1. wurtzite MgO (P6₃mc), +1.6% [0001] uniaxial strain: r²SCAN strain energy 0.631 meV atom⁻¹, tension-positive uniaxial stress 1.185 GPa
2. SnGe₂Si₃N₈ (Pm), biaxially strained by +2.4% in the (001) plane: GGA-PBEsol cell parameter a 8.082 angstrom, b 3.121 angstrom, unit cell dimension c 7.915 angstrom, calculated density 4.455 g/cc, avg. NN distance r_NN 1.791 angstrom, shortest Si nearest-neighbour distance 1.744 angstrom
3. SnGe2O6 (C2), -1% biaxial strain in the (010) plane: GGA-PBEsol cell parameter a 9.005 angstrom, b 4.966 angstrom, unit cell dimension c 5.821 angstrom, calculated density 4.592 g/cc, maximum first-shell O–neighbour separation r_max 1.950 angstrom, strain perpendicular to the (010) plane 0.600 %
4. Cu₂FeH₆ (Fm3̄m): GGA-PBE density of states within about 0.2 eV of the Fermi energy 0.492 states/eV per atom, spin polarisation of the electronic states near the Fermi level -66.40 %, elastic constant C11 115.4 GPa, elastic constant C12 87.40 GPa, elastic constant C44 -0.78 GPa, largest local magnetic moment (spin contribution) 1.098 μ_B